Relaxed structures from a DFT study of a Si vacancy near the interface of SiO2 on relaxed Si0.75Ge0.25(001)

They can include metastable forms and reference structures, such as a clean host or a free molecule. Learned potentials proposed many of the starting structures, and made any amorphous part.

A periodic cell (Ge24H4O72Si111), relaxed in r2SCAN:
211
Lattice="10.9898 0 0 0 10.9898 0 0.0872 0.6446 30.3031" pbc="T T T"
H 2.709 8.356 0.082
O 10.616 5.264 0.171
O 10.89 0.382 0.325
O 3.482 10.95 0.417
O 5.266 9.125 0.452
Ge 6.56 1.216 0.573
Ge 1.7 7.331 0.585
Si 4.667 4.714 0.724
Si 6.55 6.269 0.75
Si 0.933 1.547 0.845
Si 9.837 10.205 0.802
Si 9.487 4.377 0.927
Si 2.705 0.409 1.828
Si 5.751 8.238 1.75
Si 2.852 5.703 1.918
Si 5.543 2.912 1.978
Si 0.077 8.51 1.959
Si 8.176 0.223 2.067
Si 10.811 2.976 2.22
Si 8.18 5.669 2.297
Si 4.091 1.618 3.32
Si 1.431 4.343 3.311
Si 4.19 7.105 3.26
Si 6.917 9.683 3.298
Si 1.504 9.84 3.27
Si 9.661 7.159 3.364
Si 9.501 1.563 3.505
Si 6.901 4.152 3.493
Ge 5.475 0.127 4.631
Ge 0.031 0.157 4.707
Si 2.746 2.968 4.749
Ge 5.478 5.639 4.707
Ge 0.031 5.697 4.709
Si 2.834 8.462 4.661
Si 8.314 8.481 4.762
Si 8.249 2.911 4.917
Ge 6.91 7.049 6.086
Ge 1.446 7.101 6.087
Si 4.124 9.8 6.092
Ge 6.851 1.485 6.167
Ge 1.327 1.601 6.18
Si 4.132 4.298 6.155
Si 9.658 4.313 6.165
Si 9.656 9.822 6.168
Si 5.499 8.423 7.44
Si 2.787 0.196 7.474
Si 5.54 2.927 7.546
Si 2.761 5.657 7.491
Si 8.319 5.701 7.497
Si 0.045 8.456 7.495
Si 8.261 0.164 7.566
Si 10.866 2.928 7.647
Si 4.147 1.555 8.85
Si 1.393 4.283 8.842
Si 6.984 4.334 8.842
Si 4.128 7.071 8.793
Si 9.666 7.086 8.841
Si 6.88 9.736 8.812
Si 1.419 9.824 8.832
Si 9.36 1.616 9.106
Si 2.803 2.946 10.18
Ge 5.538 5.675 10.192
Ge 11.009 5.658 10.212
Si 2.809 8.447 10.209
Si 8.279 8.439 10.179
Ge 5.553 11.148 10.202
Ge 10.986 11.194 10.245
Ge 7.251 1.586 11.247
Si 9.562 4.254 11.436
Ge 1.453 1.608 11.622
Si 4.192 4.257 11.557
Ge 1.477 7.015 11.588
Ge 6.927 7.077 11.604
Si 9.656 9.733 11.578
Si 4.178 9.778 11.577
Si 5.736 2.957 12.769
Si 10.979 2.994 12.917
Si 8.329 5.636 12.886
Si 11.015 8.365 12.897
Si 8.345 11.15 12.906
Si 2.883 11.18 12.93
Si 2.828 5.579 12.966
Si 5.511 8.426 12.977
Si 1.41 9.777 14.128
Si 4.371 1.594 14.18
Si 9.671 1.587 14.272
Si 6.926 4.377 14.282
Si 4.107 7.027 14.295
Si 9.683 6.964 14.271
Si 6.996 9.748 14.253
Si 1.441 4.256 14.371
Si 2.892 2.815 15.632
Si 8.319 3.009 15.589
Si 2.675 8.405 15.55
Si 8.366 8.379 15.617
Ge 0.1 11.149 15.596
Ge 5.719 11.179 15.622
Ge 5.518 5.781 15.736
Ge 0.095 5.71 15.793
Ge 3.791 10.145 16.658
Si 2.058 0.82 16.774
Si 10.146 9.348 16.82
Si 7.143 1.588 16.979
Si 4.226 4.223 17.012
Si 0.903 7.698 16.954
Si 6.92 7.238 17.109
Ge 9.774 4.12 17.151
H 10.775 3.053 17.61
O 8.378 0.97 17.899
O 3.29 5.067 18.117
O 7.558 6.11 18.088
H 3.982 9.765 18.115
Si 5.484 2.625 18.232
O 6.328 8.37 18.161
O 1.878 0.681 18.441
O 9.754 9.767 18.375
O 1.121 7.593 18.609
O 4.379 1.481 18.652
Si 8.75 5.395 18.907
Si 8.854 10.931 19.049
O 2.274 2.956 19.327
O 0.892 5.099 19.269
Si 2.929 1.5 19.369
Si 2.391 4.531 19.357
O 9.772 6.559 19.427
O 6.057 3.177 19.646
Si 0.383 6.588 19.645
Si 6.471 9.047 19.628
O 7.493 10.292 19.648
O 9.723 0.701 20.202
O 8.08 4.72 20.231
O 5.019 9.579 20.15
Si 6.616 4.225 20.72
O 7.004 7.987 20.749
O 3.001 4.912 20.794
O 5.556 5.44 20.834
O 3.149 1.067 20.899
O 3.782 7.389 20.863
O 0.769 6.876 21.183
Si 4.114 5.898 21.384
Si 4.199 8.866 21.362
Si 10.278 11.318 21.682
O 2.882 9.668 21.82
O 0.874 0.507 21.936
O 9.977 9.745 21.871
O 6.744 3.456 22.126
Si 2.457 11.215 22.085
Si 6.746 8.037 22.354
O 5.269 8.686 22.591
Si 0.43 6.627 22.739
O 9.477 1.171 22.801
O 6.87 6.549 22.948
O 4.025 5.842 22.993
O 10.925 5.137 23.149
O 10.103 7.478 23.082
O 7.837 8.938 23.117
Si 9.447 8.928 23.147
O 3.003 0.613 23.556
Si 6.349 3.106 23.648
O 1.739 6.985 23.633
O 5.005 2.236 23.755
Si 9.073 1.843 24.214
Si 3.097 6.322 24.233
O 7.513 2.19 24.256
O 9.937 3.17 24.43
Si 7.044 5.878 24.41
O 6.194 4.499 24.47
Si 10.043 4.764 24.462
O 9.911 9.52 24.543
Si 3.936 1.394 24.623
O 8.596 5.48 24.56
O 2.784 5.033 25.142
O 3.898 7.398 25.136
O 3.016 2.445 25.43
O 9.333 0.88 25.476
O 6.494 6.946 25.511
O 4.643 11.426 25.738
O 10.829 5.201 25.801
Si 10.051 10.476 25.798
O 0.648 10.684 26.024
Si 3.149 3.862 26.178
Si 5.12 7.517 26.2
O 5.207 9.057 26.697
O 4.597 4.049 26.874
Si 4.475 10.466 27.049
O 9.392 9.803 27.119
O 2.89 10.253 27.299
O 2.147 3.89 27.421
Si 10.566 5.137 27.385
Si 1.417 10.863 27.432
O 4.85 6.594 27.503
O 9.069 5.658 27.738
O 1.356 1.428 27.81
O 10.703 3.613 27.969
Si 5.127 5.074 28.005
O 6.697 4.715 28.141
O 0.658 6.148 28.066
Si 1.17 2.95 28.272
O 0.605 10.012 28.545
O 5.036 11.087 28.46
Si 10.037 9.529 28.574
Si 7.937 5.439 28.866
O 10.07 7.985 29.003
Si 0.297 6.979 29.414
O 4.422 4.922 29.459
O 7.363 6.818 29.541
H 7.347 2.421 29.65
O 9.219 10.335 29.709
O 1.536 3.029 29.838
O 8.55 4.49 30.048
Si 5.038 11.222 30.101

A periodic cell (Ge24H4O72Si111), relaxed in r2SCAN:
211
Lattice="10.9898 0 0 0 10.9898 0 0.0872 0.6446 30.3031" pbc="T T T"
H 2.715 8.358 0.088
O 10.632 5.254 0.159
O 10.907 0.373 0.338
O 3.498 10.958 0.411
O 5.28 9.133 0.471
Ge 6.596 1.2 0.579
Ge 1.713 7.324 0.587
Si 4.683 4.714 0.727
Si 0.946 1.546 0.848
Si 6.562 6.275 0.756
Si 9.854 10.196 0.816
Si 9.497 4.387 0.93
Si 2.729 0.417 1.827
Si 5.76 8.237 1.766
Si 2.865 5.699 1.924
Si 5.589 2.913 1.965
Si 0.096 8.506 1.968
Si 8.19 0.194 2.094
Si 10.809 2.971 2.215
Si 8.203 5.694 2.303
Si 4.144 1.618 3.303
Si 1.425 4.342 3.302
Si 4.201 7.104 3.27
Si 6.934 9.652 3.337
Si 1.524 9.843 3.27
Si 9.674 7.184 3.393
Si 9.508 1.555 3.511
Si 6.93 4.165 3.492
Ge 5.506 0.124 4.648
Ge 0.036 0.146 4.708
Si 2.78 2.972 4.694
Ge 5.506 5.648 4.713
Ge 0.032 5.703 4.714
Si 2.849 8.466 4.665
Si 8.326 8.471 4.842
Si 8.265 2.912 4.921
Ge 1.408 1.581 6.106
Si 4.121 4.309 6.117
Ge 1.441 7.118 6.086
Si 4.159 9.782 6.098
Ge 6.871 1.497 6.19
Si 9.669 4.312 6.175
Ge 6.942 6.987 6.174
Si 9.655 9.873 6.232
Si 5.448 2.894 7.497
Si 0.06 2.979 7.529
Si 2.81 5.711 7.465
Si 11.005 8.432 7.511
Si 5.559 8.456 7.473
Si 2.778 11.141 7.454
Si 8.279 5.542 7.625
Si 8.336 0.316 7.67
Si 4.093 1.526 8.83
Si 1.474 4.332 8.814
Si 4.17 7.087 8.801
Si 1.423 9.788 8.826
Si 6.933 9.816 8.84
Si 9.635 7.033 8.854
Si 6.855 4.081 8.966
Si 9.681 1.839 9.088
Si 2.801 2.948 10.185
Ge 0.035 5.626 10.195
Ge 5.503 5.635 10.196
Si 2.811 8.434 10.206
Si 8.278 8.438 10.176
Ge 0.06 11.205 10.235
Ge 5.519 11.18 10.207
Ge 6.958 1.842 11.3
Si 9.695 4.018 11.341
Si 9.613 9.809 11.537
Ge 1.506 1.576 11.648
Si 4.105 4.306 11.598
Ge 1.424 7.044 11.584
Ge 6.943 7.023 11.573
Si 4.184 9.76 11.58
Si 8.297 0.308 12.798
Si 8.331 5.486 12.77
Si 5.549 3.002 12.898
Si 10.947 8.402 12.871
Si 0.071 2.963 12.965
Si 2.764 5.632 12.986
Si 5.532 8.401 12.954
Si 2.891 11.142 12.962
Si 1.371 9.764 14.127
Si 9.642 6.905 14.181
Si 6.984 9.812 14.174
Si 4.282 1.585 14.271
Si 9.655 1.605 14.263
Si 6.895 4.382 14.286
Si 4.098 7.045 14.295
Si 1.44 4.276 14.413
Si 2.649 8.406 15.548
Si 8.341 8.377 15.516
Si 8.29 3.008 15.586
Ge 0.063 11.141 15.593
Ge 5.699 11.163 15.632
Si 2.837 2.825 15.707
Ge 5.5 5.795 15.742
Ge 0.046 5.72 15.773
Ge 3.753 10.144 16.668
Si 2.009 0.821 16.803
Si 10.108 9.323 16.782
Si 0.873 7.692 16.94
Si 7.128 1.576 16.981
Si 4.22 4.228 17.039
Ge 9.742 4.128 17.14
Si 6.904 7.276 17.071
H 10.755 3.069 17.595
O 8.368 0.971 17.903
O 7.577 6.165 18.045
O 6.332 8.41 18.132
H 3.944 9.75 18.121
Si 5.47 2.613 18.239
O 3.301 5.074 18.157
O 9.681 9.726 18.334
O 1.846 0.67 18.472
O 4.353 1.472 18.637
O 1.093 7.59 18.593
Si 8.731 5.415 18.886
Si 8.837 10.914 19.039
O 2.264 2.953 19.339
O 0.883 5.099 19.269
Si 2.913 1.495 19.377
Si 2.38 4.529 19.378
O 9.76 6.555 19.437
Si 0.371 6.588 19.642
Si 6.46 9.053 19.617
O 6.037 3.141 19.664
O 7.474 10.304 19.667
O 5.003 9.569 20.14
O 9.738 0.662 20.182
O 8.04 4.732 20.193
Si 6.597 4.216 20.712
O 6.99 7.974 20.724
O 2.968 4.907 20.826
O 5.528 5.422 20.824
O 3.16 1.066 20.905
O 3.766 7.381 20.867
O 0.763 6.887 21.177
Si 4.097 5.89 21.392
Si 4.191 8.858 21.359
Si 10.286 11.304 21.671
O 2.881 9.666 21.826
O 0.88 0.511 21.928
O 10 9.732 21.878
O 6.756 3.465 22.125
Si 2.461 11.215 22.09
Si 6.745 8.024 22.332
O 5.271 8.676 22.579
Si 0.435 6.628 22.735
O 9.475 1.16 22.783
O 6.872 6.537 22.93
O 4.033 5.843 23.002
O 10.936 5.137 23.143
O 10.107 7.472 23.094
O 7.838 8.929 23.087
Si 9.447 8.919 23.147
O 3.004 0.613 23.561
Si 6.357 3.103 23.643
O 1.746 6.988 23.625
O 5.011 2.233 23.745
Si 9.08 1.837 24.198
O 7.518 2.179 24.246
Si 3.098 6.327 24.236
O 9.939 3.168 24.402
Si 7.046 5.875 24.397
O 6.201 4.493 24.469
Si 10.046 4.761 24.451
O 8.6 5.479 24.548
Si 3.944 1.398 24.622
O 9.88 9.512 24.553
O 2.783 5.043 25.149
O 3.897 7.407 25.137
O 3.027 2.454 25.425
O 9.353 0.885 25.466
O 6.495 6.949 25.491
O 4.653 11.435 25.739
O 10.825 5.19 25.797
Si 10.052 10.474 25.8
O 0.653 10.661 26.017
Si 3.154 3.868 26.18
Si 5.128 7.523 26.192
O 5.218 9.063 26.689
O 4.601 4.059 26.876
Si 4.486 10.47 27.048
O 9.395 9.818 27.13
O 2.9 10.261 27.297
O 2.151 3.887 27.422
Si 10.567 5.137 27.383
Si 1.421 10.86 27.424
O 4.865 6.602 27.498
O 9.074 5.661 27.741
O 1.346 1.427 27.79
O 10.705 3.616 27.972
Si 5.134 5.083 28.006
O 6.702 4.72 28.146
O 0.663 6.151 28.054
Si 1.17 2.946 28.267
O 0.616 10.012 28.544
O 5.051 11.08 28.462
Si 10.047 9.533 28.58
Si 7.941 5.448 28.87
O 10.082 7.987 29.003
Si 0.309 6.977 29.408
O 4.428 4.937 29.459
O 7.367 6.829 29.543
H 7.425 2.377 29.667
O 9.234 10.332 29.723
O 1.542 3.017 29.832
O 8.548 4.504 30.059
Si 5.056 11.223 30.103

A periodic cell (Ge24H4O72Si111, charge +1, net moment 1 μB), relaxed in r2SCAN:
211
Lattice="10.9898 0 0 0 10.9898 0 0.0872 0.6446 30.3031" pbc="T T T"
H 2.722 8.36 0.049
O 10.629 5.264 0.149
O 10.897 0.383 0.314
O 5.264 9.144 0.445
O 3.494 10.975 0.375
Ge 6.595 1.21 0.541
Ge 1.714 7.329 0.539
Si 4.672 4.716 0.695
Si 6.551 6.278 0.713
Si 0.934 1.555 0.824
Si 9.847 10.202 0.78
Si 9.489 4.38 0.89
Si 5.753 8.242 1.727
Si 2.722 0.421 1.787
Si 5.584 2.919 1.926
Si 2.856 5.709 1.889
Si 0.097 8.506 1.919
Si 8.187 0.211 2.058
Si 10.799 2.978 2.195
Si 8.185 5.678 2.256
Si 4.197 7.107 3.235
Si 1.523 9.841 3.223
Si 4.135 1.628 3.256
Si 1.417 4.349 3.269
Si 9.667 7.162 3.317
Si 6.923 9.677 3.292
Si 9.501 1.565 3.489
Si 6.91 4.17 3.461
Ge 5.484 0.146 4.611
Si 2.783 2.973 4.649
Si 2.847 8.472 4.627
Ge 0.049 0.151 4.658
Ge 0.021 5.716 4.678
Ge 5.49 5.652 4.684
Si 8.325 8.451 4.737
Si 8.249 2.931 4.892
Ge 1.44 7.118 6.049
Ge 1.428 1.588 6.056
Si 4.106 4.314 6.097
Ge 6.93 7.019 6.109
Si 4.149 9.799 6.064
Si 9.663 9.805 6.109
Ge 6.845 1.547 6.173
Si 9.642 4.327 6.155
Si 2.795 0.172 7.432
Si 2.766 5.693 7.442
Si 5.532 8.455 7.425
Si 8.289 0.165 7.476
Si 5.401 2.927 7.497
Si 0.057 2.961 7.451
Si 0.046 8.456 7.462
Si 8.324 5.697 7.552
Si 4.18 7.049 8.746
Si 4.103 1.553 8.832
Si 9.644 1.6 8.766
Si 1.429 4.306 8.808
Si 9.667 7.095 8.831
Si 1.449 9.79 8.795
Si 6.919 9.784 8.803
Ge 5.598 5.577 10.049
Si 8.356 2.948 10.2
Si 2.789 2.953 10.176
Ge 0.031 5.663 10.181
Si 2.836 8.418 10.189
Si 8.283 8.453 10.166
Ge 0.047 11.182 10.205
Ge 5.535 11.171 10.176
Si 4.185 4.281 11.521
Ge 6.93 7.022 11.521
Si 9.627 9.791 11.543
Ge 1.451 1.608 11.614
Ge 6.935 1.62 11.575
Si 9.654 4.302 11.592
Ge 1.45 7.035 11.576
Si 4.181 9.782 11.566
Si 8.285 5.661 12.937
Si 5.508 8.398 12.938
Si 10.978 8.402 12.878
Si 2.863 11.174 12.936
Si 8.339 11.172 12.947
Si 0.05 2.967 13.004
Si 5.551 3.015 12.951
Si 2.816 5.615 12.95
Si 1.381 9.786 14.126
Si 6.975 9.736 14.249
Si 4.259 1.593 14.281
Si 9.656 1.604 14.323
Si 4.095 7.043 14.294
Si 9.663 6.99 14.274
Si 1.462 4.277 14.411
Si 6.88 4.411 14.35
Si 2.648 8.419 15.545
Si 8.288 3.026 15.625
Si 8.344 8.384 15.63
Ge 0.081 11.141 15.619
Ge 5.682 11.163 15.635
Si 2.836 2.825 15.729
Ge 0.072 5.726 15.797
Ge 5.474 5.813 15.784
Ge 3.754 10.143 16.689
Si 2.017 0.822 16.829
Si 10.119 9.345 16.84
Si 7.114 1.576 16.992
Si 0.883 7.704 16.959
Si 4.206 4.237 17.07
Si 6.891 7.259 17.132
Ge 9.754 4.139 17.173
H 10.759 3.067 17.611
O 8.363 0.961 17.89
O 7.54 6.123 18.09
H 3.951 9.738 18.138
O 3.267 5.077 18.166
O 6.318 8.401 18.17
Si 5.466 2.619 18.265
O 9.726 9.766 18.388
O 1.844 0.673 18.488
O 1.113 7.6 18.605
O 4.339 1.494 18.67
Si 8.732 5.424 18.925
Si 8.834 10.939 19.063
O 0.86 5.114 19.288
Si 2.895 1.509 19.407
O 2.232 2.961 19.351
Si 2.354 4.537 19.398
O 9.754 6.592 19.423
Si 6.452 9.068 19.648
O 6.091 3.141 19.663
Si 0.366 6.612 19.654
O 7.467 10.318 19.664
O 9.711 0.717 20.199
O 8.066 4.741 20.241
O 4.995 9.588 20.159
Si 6.612 4.217 20.735
O 2.961 4.917 20.834
O 5.525 5.41 20.815
O 6.988 7.997 20.754
O 3.131 1.075 20.929
O 3.78 7.385 20.865
O 0.755 6.92 21.182
Si 4.101 5.893 21.395
Si 4.181 8.865 21.373
Si 10.254 11.313 21.683
O 2.86 9.662 21.824
O 9.936 9.74 21.842
O 0.851 0.494 21.94
O 6.75 3.461 22.142
Si 2.433 11.206 22.104
Si 6.729 8.036 22.363
O 5.255 8.691 22.598
Si 0.431 6.649 22.741
O 9.447 1.153 22.803
O 6.843 6.538 22.934
O 4.036 5.847 23.002
O 10.923 5.155 23.122
O 10.111 7.5 23.107
O 7.824 8.924 23.133
Si 9.434 8.939 23.143
O 2.982 0.604 23.569
O 1.747 6.996 23.623
O 4.985 2.244 23.746
Si 6.34 3.101 23.661
Si 9.057 1.845 24.211
Si 3.096 6.328 24.234
O 7.491 2.168 24.269
O 9.911 3.185 24.373
Si 10.033 4.774 24.429
Si 7.036 5.879 24.401
O 6.197 4.494 24.481
O 8.594 5.501 24.538
O 9.907 9.579 24.514
Si 3.924 1.398 24.621
O 2.774 5.038 25.134
O 3.892 7.406 25.138
O 3.001 2.445 25.427
O 9.357 0.919 25.492
O 6.49 6.952 25.498
O 4.643 11.432 25.728
O 10.826 5.19 25.771
Si 10.061 10.502 25.79
O 0.66 10.686 26.019
Si 3.139 3.865 26.167
Si 5.121 7.524 26.193
O 5.213 9.063 26.69
O 4.591 4.051 26.856
Si 4.482 10.471 27.035
O 9.399 9.811 27.101
O 2.901 10.261 27.308
O 2.143 3.898 27.415
Si 10.56 5.135 27.353
Si 1.424 10.867 27.428
O 4.853 6.598 27.496
O 9.065 5.662 27.705
O 1.357 1.431 27.813
O 10.695 3.615 27.948
Si 5.123 5.075 27.983
O 0.651 6.15 28.032
O 6.691 4.711 28.124
Si 1.163 2.956 28.256
O 5.06 11.096 28.439
O 0.608 10.013 28.539
Si 10.039 9.532 28.555
Si 7.934 5.443 28.831
O 10.069 7.988 28.989
O 4.417 4.921 29.438
Si 0.297 6.977 29.38
O 7.363 6.825 29.509
H 7.422 2.389 29.63
O 9.22 10.336 29.694
O 1.523 3.05 29.826
O 8.551 4.498 30.017
Si 5.054 11.235 30.072

A periodic cell (Ge24H4O72Si111, charge +1, net moment 1 μB), relaxed in r2SCAN:
211
Lattice="10.9898 0 0 0 10.9898 0 0.0872 0.6446 30.3031" pbc="T T T"
H 2.717 8.346 0.066
O 10.618 5.259 0.166
O 10.889 0.368 0.315
O 5.266 9.118 0.443
O 3.487 10.942 0.396
Ge 6.575 1.194 0.559
Ge 1.707 7.316 0.553
Si 4.667 4.697 0.702
Si 6.549 6.253 0.724
Si 0.931 1.535 0.825
Si 9.839 10.185 0.779
Si 9.485 4.362 0.902
Si 5.75 8.219 1.729
Si 2.708 0.397 1.801
Si 5.559 2.898 1.949
Si 2.852 5.689 1.894
Si 0.085 8.491 1.931
Si 8.179 0.191 2.058
Si 10.801 2.958 2.199
Si 8.179 5.655 2.273
Si 4.186 7.091 3.241
Si 1.511 9.821 3.243
Si 4.109 1.601 3.281
Si 1.421 4.329 3.274
Si 9.665 7.143 3.331
Si 6.919 9.647 3.287
Si 9.499 1.541 3.486
Si 6.901 4.145 3.473
Ge 5.474 0.099 4.601
Si 2.833 8.447 4.646
Ge 0.032 0.13 4.679
Si 2.755 2.956 4.684
Ge 5.476 5.63 4.691
Ge 0.032 5.69 4.679
Si 8.313 8.435 4.751
Si 8.248 2.896 4.891
Ge 6.841 1.468 6.124
Ge 1.379 1.565 6.106
Si 4.098 4.293 6.106
Si 9.659 4.304 6.128
Ge 6.913 7.008 6.103
Ge 1.439 7.089 6.072
Si 4.136 9.774 6.077
Si 9.663 9.782 6.136
Si 5.518 8.421 7.447
Si 2.784 0.16 7.456
Si 5.462 2.884 7.468
Si 10.97 2.949 7.534
Si 8.308 5.622 7.529
Si 2.768 5.663 7.476
Si 0.028 8.421 7.495
Si 8.264 11.136 7.507
Si 4.112 1.542 8.833
Si 6.854 4.241 8.788
Si 1.414 4.287 8.835
Si 4.14 7.062 8.789
Si 9.639 7.051 8.849
Si 1.426 9.787 8.817
Si 6.9 9.754 8.816
Si 9.574 1.553 8.866
Si 2.802 2.948 10.186
Ge 5.53 5.647 10.201
Ge 11.004 5.636 10.209
Si 2.821 8.441 10.214
Si 8.278 8.439 10.181
Ge 5.563 11.19 10.183
Ge 11.018 11.191 10.237
Ge 7.083 1.706 11.393
Ge 1.464 1.612 11.634
Si 4.142 4.291 11.585
Si 9.683 4.277 11.64
Ge 1.448 7.033 11.593
Ge 6.929 7.065 11.596
Si 4.196 9.798 11.579
Si 9.638 9.77 11.562
Si 5.639 3.032 12.878
Si 8.304 5.654 12.94
Si 10.991 8.399 12.898
Si 2.886 11.185 12.942
Si 8.365 11.232 12.891
Si 0.075 2.986 13.028
Si 2.801 5.622 12.992
Si 5.523 8.437 12.972
Si 1.4 9.792 14.137
Si 4.327 1.602 14.239
Si 6.995 9.798 14.229
Si 9.677 1.613 14.323
Si 6.903 4.414 14.35
Si 9.68 6.992 14.29
Si 4.105 7.058 14.309
Si 1.476 4.291 14.447
Si 8.311 3.035 15.629
Si 2.666 8.429 15.561
Si 8.363 8.427 15.611
Ge 0.101 11.156 15.621
Ge 5.716 11.192 15.635
Si 2.898 2.843 15.705
Ge 0.082 5.734 15.824
Ge 5.498 5.823 15.78
Ge 3.786 10.16 16.676
Si 2.053 0.838 16.806
Si 10.139 9.363 16.845
Si 7.135 1.597 17.002
Si 0.899 7.718 16.974
Si 4.239 4.251 17.074
Si 6.914 7.288 17.117
Ge 9.767 4.146 17.189
H 10.774 3.076 17.628
O 8.378 0.972 17.9
O 7.579 6.159 18.073
H 3.989 9.779 18.13
O 3.284 5.085 18.161
O 6.328 8.415 18.166
Si 5.49 2.635 18.276
O 9.738 9.775 18.393
O 1.87 0.686 18.465
O 1.128 7.618 18.62
O 4.361 1.51 18.674
Si 8.746 5.443 18.928
Si 8.845 10.947 19.07
O 2.243 2.969 19.339
O 0.878 5.128 19.286
Si 2.91 1.519 19.397
Si 2.369 4.545 19.392
O 9.773 6.603 19.438
Si 6.462 9.073 19.647
O 6.106 3.147 19.681
Si 0.384 6.623 19.665
O 7.478 10.323 19.669
O 9.721 0.724 20.207
O 8.069 4.769 20.242
O 5.003 9.591 20.159
Si 6.625 4.23 20.747
O 2.975 4.915 20.831
O 5.534 5.418 20.83
O 6.994 7.998 20.751
O 3.133 1.08 20.92
O 3.784 7.387 20.865
O 0.775 6.919 21.195
Si 4.106 5.897 21.4
Si 4.188 8.867 21.371
Si 10.265 11.315 21.689
O 2.867 9.667 21.819
O 9.953 9.739 21.84
O 0.86 0.501 21.95
Si 2.443 11.212 22.099
O 6.774 3.474 22.154
Si 6.736 8.038 22.36
O 5.26 8.69 22.596
O 9.452 1.145 22.814
Si 0.438 6.652 22.751
O 6.856 6.544 22.941
O 4.034 5.852 23.007
O 10.934 5.157 23.134
O 10.112 7.498 23.106
O 7.83 8.933 23.124
Si 9.44 8.941 23.138
O 3.001 0.605 23.563
O 1.748 7.003 23.642
Si 6.354 3.107 23.669
O 5.001 2.245 23.752
Si 9.068 1.844 24.22
Si 3.099 6.33 24.244
O 7.503 2.176 24.282
O 9.927 3.18 24.377
Si 10.043 4.771 24.437
Si 7.046 5.882 24.407
O 6.201 4.5 24.488
O 8.602 5.495 24.545
O 9.911 9.581 24.509
Si 3.936 1.397 24.621
O 2.776 5.037 25.141
O 3.901 7.402 25.15
O 3.008 2.443 25.424
O 9.364 0.917 25.502
O 6.503 6.953 25.506
O 4.647 11.429 25.734
O 10.832 5.183 25.783
Si 10.065 10.496 25.79
O 0.664 10.675 26.019
Si 3.143 3.861 26.169
Si 5.132 7.52 26.202
O 5.223 9.059 26.698
O 4.594 4.047 26.858
Si 4.485 10.465 27.039
O 9.403 9.797 27.098
O 2.904 10.245 27.306
O 2.147 3.884 27.418
Si 10.565 5.118 27.364
Si 1.428 10.852 27.428
O 4.867 6.592 27.505
O 9.069 5.644 27.718
O 1.365 1.415 27.816
O 10.7 3.597 27.955
Si 5.128 5.066 27.988
O 6.694 4.694 28.132
O 0.655 6.128 28.051
Si 1.17 2.94 28.259
O 5.052 11.089 28.449
O 0.61 9.998 28.538
Si 10.041 9.517 28.552
Si 7.937 5.423 28.842
O 10.07 7.974 28.987
O 4.418 4.908 29.442
Si 0.292 6.963 29.392
O 7.365 6.803 29.523
H 7.389 2.39 29.648
O 9.22 10.319 29.691
O 1.529 3.028 29.83
O 8.552 4.477 30.027
Si 5.045 11.213 30.083
